DFT results

compound, space group, case, theory, remark, result
Sc5Sb4S, Immm, uniaxial strain ε = -0.8% along [010], r²SCAN, -, electronic DOS in a window of about ±0.2 eV centered on the Fermi energy 0.260 states/eV per atom; strain energy 0.852 meV/atom; applied uniaxial stress (σ > 0 for tension) -1.345 GPa
Rh3PtCu4, P2/m, at a pressure of 12 GPa, r²SCAN, -, electronic DOS in a window of about ±0.2 eV centered on the Fermi energy 0.774 states/eV per atom
CoIr3, Pm-3m, -1.2% (001) biaxial strain, PBEsol+SOC, -, electronic DOS in a window of about ±0.2 eV centered on the Fermi energy 1.350 states/eV per atom; Fermi velocity averaged over the Fermi surface 3.780 10⁵ m/s
NbV3Mo2Si2, Pmm2, uniaxial strain ε = +1% along [010], HISS, -, electronic DOS in a window of about ±0.2 eV centered on the Fermi energy 0.297 states/eV per atom; strain energy 1.818 meV/atom; applied uniaxial stress (σ > 0 for tension) 4.149 GPa
TaCo3, I4/mmm, -, vdW-DF-cx, -, electronic DOS in a window of about ±0.2 eV centered on the Fermi energy 1.251 states/eV per atom
V2PdAu, P4/mmm, -, MS1, -, electronic DOS in a window of about ±0.2 eV centered on the Fermi energy 0.991 states/eV per atom; Fermi velocity averaged over the Fermi surface 3.041 10⁵ m/s
BaAg2AlTe4, I-42m, -, HSE, -, electronic DOS in a window of about ±0.2 eV centered on the Fermi energy 0.332 states/eV per atom
Ge3Si4, R-3m, -, OFR2, -, electronic DOS in a window of about ±0.2 eV centered on the Fermi energy 0.365 states/eV per atom
Nb5W, P4/mmm, -, r²SCAN, -, electronic DOS in a window of about ±0.2 eV centered on the Fermi energy 1.176 states/eV per atom
Pb2TaO4, I4/mmm, -, GGA-PBEsol, -, electronic DOS in a window of about ±0.2 eV centered on the Fermi energy 0.372 states/eV per atom
Hf5ZrC2P2, Amm2, "+3% (100) biaxial strain, out-of-plane dimension fixed", r2SCAN+SOC, -, electronic DOS in a window of about ±0.2 eV centered on the Fermi energy 0.373 states/eV per atom
AuGaSeTe, R3m, -, optB88-vdW, -, electronic DOS in a window of about ±0.2 eV centered on the Fermi energy 0.647 states/eV per atom
RuRhCo2Al4, I4/mmm, -0.75% biaxial strain in the (001) plane, SCAN+rVV10, -, electronic DOS in a window of about ±0.2 eV centered on the Fermi energy 0.236 states/eV per atom
Sn2Te, Cmcm, -, HSE12s, -, electronic DOS in a window of about ±0.2 eV centered on the Fermi energy 0.062 states/eV per atom
SnSe, Pm-3m, keeping the PbSe lattice, SCAN+rVV10, -, electronic DOS in a window of about ±0.2 eV centered on the Fermi energy 0.457 states/eV per atom; Fermi velocity averaged over the Fermi surface 6.003 10⁵ m/s
AgCu2Al4, Cmmm, keeping the RhCu2Al4 lattice, MS0, -, electronic DOS in a window of about ±0.2 eV centered on the Fermi energy 0.256 states/eV per atom
MoRh, P4/mmm, "-2.4% (001) biaxial strain, out-of-plane dimension fixed", GGA-PBEsol, -, electronic DOS in a window of about ±0.2 eV centered on the Fermi energy 0.505 states/eV per atom; Fermi velocity averaged over the Fermi surface 7.618 10⁵ m/s; strain energy 37.14 meV/atom; half-trace of the in-plane stress tensor (compression negative) -18.49 GPa
MnCoNi2B4, Pm, -, WC, -, electronic DOS in a window of about ±0.2 eV centered on the Fermi energy 0.439 states/eV per atom; degree of spin polarisation around EF -2.52 %; highest spin moment of any atom 0.488 μ_B
YGaPbSi, P4/mmm, -, HSE, "doubtful: the k-mesh, or the interpolation on it, may be too coarse", electronic DOS in a window of about ±0.2 eV centered on the Fermi energy 0.401 states/eV per atom
RuCo3GeSi3, R3, -1% (0001) biaxial strain, LDA, -, electronic DOS in a window of about ±0.2 eV centered on the Fermi energy 0.696 states/eV per atom; degree of spin polarisation around EF -15.71 %; highest spin moment of any atom 0.179 μ_B; strain energy 2.751 meV/atom; half-trace of the in-plane stress tensor (compression negative) -3.895 GPa
W2Pt4Ni3, C2/m, "uniaxially strained by +2.4% along [100], zero transverse strain", HSE, -, electronic DOS in a window of about ±0.2 eV centered on the Fermi energy 0.353 states/eV per atom
Hf4Ni3, P6/mmm, -, LDA, -, electronic DOS in a window of about ±0.2 eV centered on the Fermi energy 0.692 states/eV per atom
NbGeW2Si2, Amm2, -, HSE, -, electronic DOS in a window of about ±0.2 eV centered on the Fermi energy 0.494 states/eV per atom
AlIn2N2P, P3m1, +2.25% shear deformation between [11-20] and [1-100], TM, -, electronic DOS in a window of about ±0.2 eV centered on the Fermi energy 0.107 states/eV per atom
Ba2PtCuAl4, Amm2, -, PBEsol+U+SOC, -, electronic DOS in a window of about ±0.2 eV centered on the Fermi energy 0.532 states/eV per atom
Ti6CoAg, I4/mmm, -, HSE, -, electronic DOS in a window of about ±0.2 eV centered on the Fermi energy 0.756 states/eV per atom
Zr5B4, R-3m, keeping the Zr5C4 lattice, GGA-PBEsol, -, electronic DOS in a window of about ±0.2 eV centered on the Fermi energy 0.631 states/eV per atom
α-Ti, P63/mmc, +2.25% shear strain between [0001] and [11-20], r²SCAN, "doubtful: the average over energy may be far from the value at the Fermi level itself, and can even change the other way", electronic DOS in a window of about ±0.2 eV centered on the Fermi energy 0.945 states/eV per atom
GaBiO, R-3m, -, r2SCAN+rVV10, -, electronic DOS in a window of about ±0.2 eV centered on the Fermi energy 0.324 states/eV per atom
IrFeZn6, Pmm2, -, optB86b-vdW, not the ground state, electronic DOS in a window of about ±0.2 eV centered on the Fermi energy 0.571 states/eV per atom; degree of spin polarisation around EF -40.53 %; highest spin moment of any atom 2.035 μ_B
Pb3HgTe4, P4/mmm, at a pressure of 8 GPa, GGA-PBEsol, "doubtful: the average over energy may be far from the value at the Fermi level itself, and can even change the other way", electronic DOS in a window of about ±0.2 eV centered on the Fermi energy 0.276 states/eV per atom
Mg4LaIn3, P4/mmm, -, HSE, -, electronic DOS in a window of about ±0.2 eV centered on the Fermi energy 0.337 states/eV per atom; Hill shear modulus 26.37 GPa; polycrystalline Young's modulus (Hill) 66.28 GPa; c11 78.05 GPa; c12 27.87 GPa; c13 30.11 GPa